We ran r2SCAN on Li2PbGeS4 (I-42m) and found that its heat of formation is -0.98 eV/atom.
When PbSi2Ge3 (P3m1) is calculated with MS-B86bl, the heat of formation is 0.21 eV/atom.
We ran LDA on W$_2$IrCu (I4/mmm) and found that its heat of formation is 0.13 eV/atom.
When Rb$_3$K$_3$OS$_2$ (Fmm2) is calculated with r2SCAN, the heat of formation is -1.12 eV/atom.